Calculated properties

compound & case & theory & remark & result \\
\hline
interstitial O$_{2}$ in a-InGaZnO$_{4}$ (cooling rate 270 K/ps) & void-adjacent site where it sits as triplet O$_{2}$ in charge state 0, neither O bonded to a metal & HSE & a learned potential made the glass; not checked against measurements, and a related check on crystals missed; one site in one model & U_eff 0.71 eV \\
amorphous indium zinc oxide (In:Zn = 1:3 in atomic ratio) with interstitial oxygen & at a site where it rests at charge 0 as a peroxide ion, with O bonded to Zn at 1.94 Å, Zn at 2.08 Å, Zn at 2.15 Å, and O bonded to Zn at 1.99 Å, Zn at 2.14 Å, Zn at 2.29 Å & HISS & a learned potential made the glass; not checked against measurements, and a related check on crystals missed; a single hole may be bound too weakly; one site in one model; includes a lasting rearrangement of the glass; a lower form of another sort isn't counted & U_eff -1.85 eV \\
amorphous indium gallium oxide (In:Ga = 2:1 in atomic ratio) with interstitial oxygen & at a site where it rests at charge 0 as a peroxide ion, with O bonded to In at 2.18 Å, In at 2.23 Å, In at 2.26 Å, and O bonded to In at 2.17 Å, In at 2.43 Å, In at 2.56 Å & HSE & a learned potential made the glass; not checked against measurements, and a related check on crystals missed; a single hole may be bound too weakly; one site in one model & U_eff -0.92 eV \\
silicon vacancy close to the Si(001)/Si$_{3}$N$_{4}$ interface & 9.3 Å into the Si from interface 2, Si coordination 4 & TASK & one site in one model; a nearby site is lower; a lower state of another sort isn't counted; the defect moves or rebonds away from this site; the same calculation in HSE06 missed its lab check & effective correlation energy U (negative for negative-U behavior), charge state 0 0.76 eV; effective correlation energy U (negative for negative-U behavior), charge state -1 0.20 eV \\
interstitial H near the interface of Si$_{3}$N$_{4}$ on the polar faces of GaN & 5.4 Å into the GaN from interface 2, the N face, (000-1), of GaN against Si3N4, bonded to 1 Ga + 1 N at charge +1, bonded to 3 Ga at charge -1 & TASK & one site in one model; the H stays a proton, with its electrons on the stack's own atoms; the same calculation in HSE06 missed its lab check & effective correlation energy U (negative for negative-U behavior), charge state 0 -1.79 eV \\
a-In-Ga-Zn-O (In:Ga:Zn = 2:3:1) containing an O_i defect & at a site where it rests at charge 0 as a peroxide ion, with O bonded to Ga at 1.93 Å, In at 2.18 Å, In at 2.41 Å, and O bonded to Ga at 2.04 Å, Ga at 2.25 Å & DD-PBE0 & a learned potential made the glass; not checked against measurements, and a related check on crystals missed; a single hole may be bound too weakly; one site in one model & U_eff -0.54 eV \\
single N-for-O substitution in amorphous-phase Ga$_{2}$O$_{3}$ & 3-fold O site, pre-defect bonds to Ga of 1.81/1.87/1.92 Å & DD-PBE0 & a learned potential made the glass; not checked against measurements, and a related check on crystals missed; a single hole may be bound too weakly; one site in one model & U_eff 0.01 eV \\
Ga vacancy near the interface of Al2O3 on GaN(0001) & depth 6.1 Å in GaN, interface 1 = Ga-polar (0001) GaN meeting Al$_{2}$O$_{3}$, 4 N nearest neighbours & HSE & one site in one model; a broken-symmetry spin state; this method missed its lab check & effective correlation energy U (negative for negative-U behavior), charge state 0 0.69 eV \\